Computed values

Within r²SCAN, cubic niobium nitride (NbN) (Fm-3m, #225) ((110)[1-10] shear with a fixed superimposed hydrostatic pressure of 8 GPa, other stresses relaxed to their hydrostatic values, stress and strain in excess of the hydrostatic preload) (remark: in r2SCAN the structure is unstable, or nearly so, even before it's strained) is found to have a separation of the niobium–nitrogen neighbours most extended by the load when sheared to 0% strain of 2.188 Å, a separation of the niobium–nitrogen neighbours most extended by the load when sheared to 1.4% strain of 2.204 Å, a separation of the niobium–nitrogen neighbours most extended by the load when sheared to 3.5% strain of 2.230 Å, a separation of the niobium–nitrogen neighbours most extended by the load when sheared to 7% strain of 2.276 Å, a separation of the niobium–nitrogen neighbours most extended by the load when sheared to 10.5% strain of 2.328 Å and a separation of the niobium–nitrogen neighbours most extended by the load when sheared to 14% strain of 2.386 Å.